crystal  space group  system  theory  remark  result
bond cleavage in BH₃* to yield BH₂* and H* on Ir(111) with an acetylacetonate adlayer of 1.9 ligands nm⁻²  -  1.61 nm² cell, acac: acetylacetonate  rev-vdW-DF2  this method missed its lab check on clean surfaces' barriers; the saddle is mainly another motion than the bond's breaking; the clean surface's cell may differ in width; the clean surface's value is doubtful; further bonds break past the saddle  energy of the transition state less that on the clean surface, both relative to the gas 0.15 eV
clean monoclinic HfO₂(001)  -  ordered monolayer of the carboxylic acid C12H25NO2 (R-COOH → RCOO* + H*, R = 11-aminoundecyl, H* on a surface anion)  optB88-vdW on rev-vdW-DF2 geometries  not checked against measurements; the surface may rebuild to a lower form; a small difference, which magnifies errors; at one density or more, includes a rearrangement of the surface  reaction energy per added molecule (on going from 2.53 to 3.79 per nm², negative if favourable) -3.8 eV
non-crystalline In-Zn oxide of metal composition In:Zn = 2:1  -  In atom (with a share of the trapped electrons; neighbours O at 2.07, 2.16, 2.23 and 2.24 Å; nearest metal In at 2.91 Å; 1.88 Å from the defect) at an O vacancy with one H 2.5 Å away (charge -1; as H on metal; the missing O was bonded to 4 In; the metals nearest to the vacant site are In at 1.6 Å, In at 1.9 Å, In at 2.4 Å, In at 2.6 Å and Zn at 3.6 Å)  HSE06 on r2SCAN geometries  such values missed their lab check, which had only other elements; a learned potential made the glass; it may ionize in a larger cell; metals trap two of the electrons, and in HSE06 such forms are almost never as stable as charge +1  quadrupole coupling C_Q of ¹¹⁵In 196 MHz; field-gradient asymmetry η 0.77
zinc-blende GaP  F-43m  Tc on Ga's site, charge -1, spin 1/2, about C3v symmetry, nucleus: P with 1 Tc at 2.29 Å and 3 Ga at 2.34 to 2.37 Å, 2.29 Å from the atom with the most spin, mean of 3 alike  DD-PBE0 on HSE06 geometries  -  net spin on the atom (in its Voronoi cell) 0.029 electrons
rhombohedral perovskite LaAlO₃  -  Si-for-O substitution (Si_O)  r2SCAN  -  unpaired electrons (charge +6) 0.0; unpaired electrons (charge +4) 0.0; unpaired electrons (charge +3) 1; unpaired electrons (charge +2) 0.0; unpaired electrons (charge 0) 0.0; unpaired electrons (charge -1) 1
Co  P6₃/mmc, hexagonal  under uniaxial tension along [101̄0], all other stress components relaxed  RPBE  the same calculation in PBEsol missed its lab check; in PBEsol an instability sets in before the peak  ideal tensile strength (first peak of the true stress) 24.7 GPa
surface reaction Mo((CH₃)₃CN)2(N(CH₃)₂)2* -> Mo((CH₃)₃CN)(N(CH₃)₂)2* + (CH₃)₃CN* on CH₃/Mo(110) at 5.7 CH₃ per nm²  -  1.75 nm² surface supercell  harmonic transition-state theory on RPBE//rev-vdW-DF2  getting through the layer probably has a higher barrier; may be too fast, as any rise to the separated fragments isn't counted  log10 of the reaction probability per collision from the gas (300 °C, if the layer doesn't block it) -57.7
bilayer of GaSe-type In2SSe (S-In-In-Se from the bottom) on InSe in AbbA CbbC stacking  -  stacking order: bottom → top, anions: uppercase, in-plane lattices: strained to match  HSE06 on r2SCAN+rVV10 geometries  not checked against measurements  calculated band gap 1.89 eV